First-principles data

- ordered Ga0.75Al0.25As in Pm, (001) in-plane biaxial strain of +2%, no out-of-plane cell relaxation: GGA-PBEsol (remark: doubtful) energy relative to the unstrained cell 9.602 meV/atom
- Cd2TiSnO6 in R3, +1.6% biaxial strain in the (0001) plane, other dimensions held: PET-MAD-S 1.6 (machine-learned potential) energy relative to the unstrained cell 8.154 meV/atom, mean in-plane stress, positive in tension 6.400 GPa
- InTe in P63/mmc, +1.5% uniaxial strain along [11-20], other dimensions held: r2SCAN+rVV10 energy relative to the unstrained cell 1.378 meV/atom, uniaxial stress, positive in tension 0.807 GPa
- CsBi in P2_1/c, +6.75% shear, axes [001] and [010]: PET-MAD-S 1.6 (machine-learned potential) energy relative to the unstrained cell 4.560 meV/atom, shear stress 0.413 GPa
- CdSbS2Br in C2/m, +3% strain along [100], no Poisson relaxation: GGA-PBEsol energy relative to the unstrained cell 3.446 meV/atom, uniaxial stress, positive in tension 1.485 GPa
- AgTe3 in Im-3m, uniaxially strained by +0.75% along [111]: MACE-MPA-0 (machine-learned potential) energy relative to the unstrained cell 0.161 meV/atom, uniaxial stress, positive in tension 0.238 GPa
- YSc2N3 in P-3m1, +2% uniaxial strain along [0001], other dimensions held: GGA-PBE energy relative to the unstrained cell 5.619 meV/atom, uniaxial stress, positive in tension 7.395 GPa
- ZrS2, sheet, +1.2% uniaxial strain in its plane, at right angles to a shortest lattice vector: GFN1-xTB (tight binding) energy relative to the unstrained cell 0.852 meV/atom, uniaxial stress, positive in tension 0.547 N/m
- ordered Hf0.5Zr0.5O2 in Pc, (001) biaxial strain, ε = -1.5%: PET-OMAD-S+D3(BJ) (machine-learned potential) energy relative to the unstrained cell 7.467 meV/atom, mean in-plane stress, positive in tension -7.473 GPa
- ordered Mg0.625Zn0.375O in R3m, (0001) biaxial strain, ε = -2.25%: rigid-ion Morse (force field) energy relative to the unstrained cell 11.41 meV/atom, mean in-plane stress, positive in tension -9.022 GPa
- NbP in I4_1md, (001) biaxial strain, ε = +0.5%: GGA-PBEsol energy relative to the unstrained cell 0.684 meV/atom, mean in-plane stress, positive in tension 1.769 GPa
- BC8 Si, (001) in-plane biaxial strain of +3%, no out-of-plane cell relaxation: SCC-DFTB (tight binding) energy relative to the unstrained cell 24.31 meV/atom, mean in-plane stress, positive in tension 6.570 GPa
- ZrTiN2 in P-6m2, -1.5% biaxial strain in the (0001) plane: PET-MAD-S 1.6 (machine-learned potential) energy relative to the unstrained cell 8.648 meV/atom, mean in-plane stress, positive in tension -8.733 GPa
- CsO3Cl in Pmn2_1, (100) in-plane biaxial strain of +4.5%, no out-of-plane cell relaxation: PET-OMAD-S+D3(BJ) (machine-learned potential) energy relative to the unstrained cell 7.980 meV/atom, mean in-plane stress, positive in tension 1.363 GPa
- W2NiCuAl4 in P4/mmm, (001) biaxial strain, ε = +0.8%: PET-OMat-S (machine-learned potential) energy relative to the unstrained cell 1.730 meV/atom, mean in-plane stress, positive in tension 2.324 GPa
- ordered Ge0.9375Si0.0625 in Pm, uniaxially strained by -1.5% along [010]: GFN1-xTB (tight binding) energy relative to the unstrained cell 1.631 meV/atom, uniaxial stress, positive in tension -1.457 GPa
- SrZrO3 in Pnma, -1% uniaxial strain along [010]: GGA-PBEsol energy relative to the unstrained cell 1.067 meV/atom, uniaxial stress, positive in tension -2.443 GPa
- Ti8CN7 in Cmmm, (001) in-plane biaxial strain of +3%, no out-of-plane cell relaxation: PET-OMat-S (machine-learned potential) energy relative to the unstrained cell 32.38 meV/atom, mean in-plane stress, positive in tension 16.32 GPa
- zinc-blende Si0.5Ge0.5, (110) biaxial strain, ε = +1.2%: GGA-PBE energy relative to the unstrained cell 3.409 meV/atom, mean in-plane stress, positive in tension 2.026 GPa
- SrTiO3 in P4/mbm, +1.6% biaxial strain in the (110) plane: PET-OMAD-S+D3(BJ) (machine-learned potential) energy relative to the unstrained cell 6.960 meV/atom, mean in-plane stress, positive in tension 5.831 GPa
- In3GaTeSe3 in P3m1, +2.4% biaxial strain in the (0001) plane: PBE+D3(BJ) energy relative to the unstrained cell 7.146 meV/atom, mean in-plane stress, positive in tension 1.580 GPa
- zinc-blende GaBi in F-43m, (110) in-plane biaxial strain of -3%, no out-of-plane cell relaxation: PET-MAD-S 1.6 (machine-learned potential) energy relative to the unstrained cell 19.73 meV/atom, mean in-plane stress, positive in tension -3.531 GPa
- γ-GaSe in R3m, (0001) biaxial strain, ε = +2%: PBE+D3 energy relative to the unstrained cell 6.224 meV/atom, mean in-plane stress, positive in tension 1.960 GPa
- PbLaScO4 in I4mm, uniaxially strained by -1.5% along [001]: SevenNet-0 (machine-learned potential) energy relative to the unstrained cell 0.264 meV/atom, uniaxial stress, positive in tension -0.390 GPa
- Ti2RuIrO8 in Cmm2, -3% strain along [010], no Poisson relaxation: SevenNet-0 (machine-learned potential) energy relative to the unstrained cell 13.20 meV/atom, uniaxial stress, positive in tension -13.32 GPa
- AgAlTe2 in I-42d, (001) in-plane biaxial strain of +1.6%, no out-of-plane cell relaxation: PET-OMat-S (machine-learned potential) energy relative to the unstrained cell 4.500 meV/atom, mean in-plane stress, positive in tension 1.350 GPa
- MgZn2O3 in C2/m, +1.5% biaxial strain in the (001) plane, other dimensions held: GGA-PBEsol energy relative to the unstrained cell 5.140 meV/atom, mean in-plane stress, positive in tension 5.916 GPa
- C54-TiSi2, (001) in-plane biaxial strain of +2.25%, no out-of-plane cell relaxation: PET-OMAD-S (machine-learned potential) energy relative to the unstrained cell 12.69 meV/atom, mean in-plane stress, positive in tension 6.228 GPa
- 4H-SiC, (0001) biaxial strain, ε = +0.75%: GGA-PBE energy relative to the unstrained cell 2.063 meV/atom, mean in-plane stress, positive in tension 4.221 GPa
- Pb2SnTiO6 in Pmm2, +4.5% shear, axes [100] and [001]: GGA-PBEsol energy relative to the unstrained cell 3.631 meV/atom, shear stress 1.772 GPa
- palmierite-type Sr3P2O8, (0001) in-plane biaxial strain of +1.6%, no out-of-plane cell relaxation: MACE-MPA-0 (machine-learned potential) energy relative to the unstrained cell 3.991 meV/atom, mean in-plane stress, positive in tension 2.909 GPa
- Mg3ZnO4 in R-3m, -0.5% uniaxial strain along [11-20]: MACE-MPA-0 (machine-learned potential) energy relative to the unstrained cell 0.191 meV/atom, uniaxial stress, positive in tension -1.267 GPa